Calculated properties

Ta3W [Immm] by DFT-r2SCAN → Drude plasma energy 6.8 eV, rms electron speed at EF 0.61 ×10⁶ m/s, ω_log 14 meV, α²F(ω)/ω-weighted RMS phonon energy 16 meV, electron-phonon coupling constant λ times mean square phonon energy 140 meV², phonon energy at which the cumulative electron-phonon coupling λ(ω) reaches half its total 16 meV
orthorhombic ordered W0.75Mo0.25 [Immm] by PBEsol + SOC → Drude plasma energy 7.1 eV, rms electron speed at EF 0.83 ×10⁶ m/s, N_↑(EF) + N_↓(EF) 0.44 per eV per atom, electron–phonon coupling constant λ 0.29, transport electron-phonon coupling constant 0.27, energy below which phonons contribute 50% of the transport coupling constant λtr 21 meV
HfAl4C4 [P-3m1] by PBEsol + SOC → Drude plasma energy 2.1 eV, rms electron speed at EF 0.35 ×10⁶ m/s, ω_log 37 meV, α²F(ω)/ω-weighted RMS phonon energy 55 meV, electron-phonon coupling constant λ times mean square phonon energy 670 meV², phonon energy at which the cumulative electron-phonon coupling λ(ω) reaches half its total 45 meV
orthorhombic Pr2Ni2Sn [Immm] by DFT-r2SCAN → Drude plasma energy 3.2 eV, rms electron speed at EF 0.39 ×10⁶ m/s, N_↑(EF) + N_↓(EF) 0.57 per eV per atom, electron–phonon coupling constant λ 0.48, transport electron-phonon coupling constant 0.50, energy below which phonons contribute 50% of the transport coupling constant λtr 9.9 meV